DFT results

[r2SCAN ΔSCF on HSE06 geometries] amorphous HfO2 on amorphous SiO2, Si atom (bonded to 1 H at 1.47 Å and 3 O at 1.60 to 1.64 Å; bonded to the added H; 1.3 Å into the amorphous SiO2 from the interface) at an O vacancy with added 2 H (charge 0; 0.6 Å into the amorphous HfO2 from the interface) in a stack (remark: atoms' shifts narrowly missed their lab check; one small model of the interface; includes a wider rearrangement of the stack; the frozen core made Si's shifts 12% too large in test molecules): core-level Si 2p binding-energy shift (relative to the mean line inside the amorphous SiO2 without the defect) = -0.25 eV
[HSE06-D3(BJ)//r2SCAN+rVV10] SnF4 (001) surface, ligand transfer F* + Sn(acac)2 → acac* + SnF(acac), which hands acac to a top Sn atom (originally bonded to 6 F), simulation cell with a 1.65 nm² cross-section parallel to the surface (remark: r2SCAN+rVV10 missed its lab check on barriers; a higher saddle may lie on the way; the saddle covers only a later part of the step; the saddle covers only part of the step): reverse barrier (from the adsorbed products) = 0.21 eV
[rev-vdW-DF2] Al(N(CH3)2)3 adsorbed on Al/Sc-terminated Al3Sc(111) precovered with 2.0 (MeCp) per nm², 2.03 nm² cell (remark: the surface itself rearranges): shortest bond from adsorbate Al to surface Al = 2.67 Å, shortest bond from adsorbate Al to surface Sc = 3.07 Å, shortest bond from adsorbate N to surface Sc = 2.44 Å, shortest bond from adsorbate N to surface Al = 2.09 Å, longest Al-N bond length within the adsorbate = 1.95 Å, longest C-N bond length within the adsorbate = 1.48 Å
[r2SCAN+rVV10] Y2Si2O7 glass, reaction Si-O + NH3 → Si-NH2 + H-O of one molecule with one Si-O bond, transition state, 1.64 Å bond chosen as representative, attacked SiO_4 site, leaving O bound to 2 Si and 1 Y at 101° and 121° to the reacting bond (remark: a learned potential made the glass; other bonds change too; the highest of 2 saddles): distance from the attacked Si to the leaving O = 2.33 Å, distance from the attacked Si to the molecule's N = 1.83 Å, distance from the molecule's N to the transferred H = 1.07 Å, distance from the leaving O to the transferred H = 2.27 Å
[HSE06] sapphire (aluminum(III) oxide), molybdenum-for-aluminum substitution, total spin moment of 3 μB in the 0 charge state and 2 μB in the -1 charge state: transition level above valence band (0/-1) = 6.67 eV, transition level below conduction band (0/-1) = 1.45 eV
[r2SCAN+rVV10] amorphous HfO2 with 6.7 OH per nm², reaction O-ZrCl3* + H2O → O-ZrCl2(OH)* + HCl (co-reactant's ligand exchange; following O-H* + ZrCl4 → O-ZrCl3* + HCl; the grafted Zr is bonded to one O and one OH of the surface), 1.19 nm² cell (remark: one patch of a glass that a learned potential made): zero-point correction to the reaction energy (from the separated reactants to the separated products) = -0.10 eV
[r2SCAN+rVV10] polar orthorhombic (Pca21) ZrO2 with Eu on 12.5% of the cation sites and compensating vacancies on 3.12% of the O sites, σ = 0, single SQS configuration, Zr28Eu4O62 (remark: a more distorted form of the stress-free polar phase is lower): mean static permittivity (at fixed strain) = 27.2, static permittivity along the long axis a (at fixed strain) = 20.9, static permittivity along b (at fixed strain) = 26.5, static permittivity along the polar axis c (at fixed strain) = 34.1
[RPBE on r2SCAN geometries] Mo2C in Pbcn, dissolved Li, rich limits set by the pure elements or spontaneous vacancies, ignoring other compounds (remark: not checked against measurements): equilibrium activation energy of diffusion as an interstitial, from its most stable site (Mo-rich) = 3.74 eV, equilibrium activation energy of diffusion as an interstitial, from its most stable site (C-rich) = 4.01 eV
[r2SCAN+rVV10] GaN(0001), with three Cl for every four top Ga atoms, band of the Ga-Cl stretch of Cl bonded to Ga (3 modes per cell), cell covering 1.0 square nanometres (remark: the slab has an unscreened polarization field): mean length of the stretching bonds = 2.173 Å, Cartesian force constant between the bond's two atoms (along the bond) = 10.9 eV/Å²
[harmonic transition-state theory on optB88-vdW//rev-vdW-DF2] cyclo[CCCHCHCHCH]* + * → cyclo[CCCCHCHCH]* + H* on Ti5Si3(0001) (Si/Ti-terminated) (remark: the same calculation in rev-vdW-DF2 missed its lab check on barriers; the program warned about an electronic state): log10 of the forward rate constant in s⁻¹ (200 °C) = -0.1, log10 of the forward rate constant in s⁻¹ (300 °C) = 2.1, log10 of the forward rate constant in s⁻¹ (400 °C) = 3.7, log10 of the backward rate constant in s⁻¹ (300 °C, per site at unit coverages) = -4.1
[HSE06 on r2SCAN+rVV10 geometries] Li/P co-doped rocksalt AlN with 12.5% Li and 12.5% P on the cation sites, σ = 0, single SQS configuration, Al36Li6P6N48 (remark: not checked against measurements): highest filled level relative to the wurtzite phase's (aligned at the anions) = -0.93 eV, lowest empty level relative to the wurtzite phase's (aligned at the anions) = 0.37 eV
[ωB97M-V/C-PCM//B3LYP-D4] the aqueous reaction H2O2 + TiF3(OSi(OH)3) → TiF3(OOH) + Si(OH)4, undissociated molecules at 1 mol/L in pure water, no explicit solvent (remark: checked against only a few measurements): Gibbs energy of reaction at 25 °C = 1.3 kJ/mol
[DD-r2SCAN] quartz (silicon(IV) oxide) in P3221, trigonal, vacancy–zirconium complex (V_{O}–Zr_{Si}), total magnetic moment 0 μB for q = +2 and 1 μB for q = +1, metastable configuration at q = +1 (remark: it has rearranged away from the named sites; one charge is never the lowest (negative U); an unsure charge correction; other motions may carry the capture; one vibration describes it poorly; such barriers missed their lab check, and real ones can be far lower): Marcus capture barrier (electron capture at charge +2) = 1.08 eV
[harmonic transition-state theory on optB88-vdW//rev-vdW-DF2] reaction Al(Me-amd)(CH3)2* → Al(CH3)2* + Me-amd* on Al/Cu-terminated η2-CuAl(001) (axes b < c < a), Me-amd: N,N'-dimethylacetamidinate (remark: the same calculation in rev-vdW-DF2 missed its lab check on barriers; no saddle was found on the path): log10 of the forward rate constant in s⁻¹ (200 °C) = 9.5, log10 of the forward rate constant in s⁻¹ (300 °C) = 10.4, log10 of the forward rate constant in s⁻¹ (400 °C) = 11.1, log10 of the backward rate constant in s⁻¹ (300 °C, per site at unit coverages) = 9.7, log10 of the reaction probability per collision from the gas (300 °C) = 0.0
[RPBE//rev-vdW-DF2] reaction Rh(MeCp)(chd)* → Rh(chd)* + (MeCp)* on Rh(211) precovered with 11.2 H per nm², 1.78 nm² cell, chd: 1,3-cyclohexadiene (remark: an adsorbate's ring lies on the surface, and has nearly left its metal; the reactant is unbound in this method, so this means little; the top lies below the separated reactants or products): activation barrier from the adsorbed reactant = -0.15 eV
[HSE06+D3(BJ)] S_O near the interface of monolayer MoS2 capped with amorphous Al2O3, layer: amorphous Al2O3, distance from interface 1: 1.0 Å, bonded atoms: 3 Al (remark: one site in one model; a metastable level; includes a wider rearrangement of the stack; not converged with the cell's size; this method missed its lab check): mass-weighted displacement ΔQ between the charge states (+1/0) = 2.4 amu^½ Å